First-principles data

| Crystal | Symmetry | Theory | B0 [GPa] |
|---|---|---|---|
| MgHfAuZn | F-43m | PBEsol | 117 |
| Ge2Sn3S4Se6 | P3m1 | rVV10 | 36 |
| RuAuSn4 | P4/mmm | PBEsol | 95 |
| AgSb3S6 | C2/m | PET-OMAD-S (machine-learned potential) | 33 |
| HfNaKF6 | P312 | HSE06 | 21 |
| Mg4SSe2Te | P-4m2 | PBEsol | 46 |
| AgYSe2 | C2/m | PBEsol | 47 |
| In2Rh | Cmc2_1 | PBEsol | 95 |
| SnZnHf4C2 | P-6m2 | SevenNet-l3i5 (machine-learned potential) | 132 |
| Lu3RhNi2 | P4/mmm | HSE06 | 105 |
| Zn3MgSTe3 | Pmm2 | PBEsol | 51 |
| AuBa2Sb | P4/mmm | PBEsol | 36 |
| HfVCN | I4_1md | PBEsol | 273 |
| Y2MgSiN4 | I-42m | MACE-MPA-0 (machine-learned potential) | 118 |
| La3As2P | P-3m1 | PBEsol | 73 |
| Al3GaInSb5 | Imm2 | PBEsol | 51 |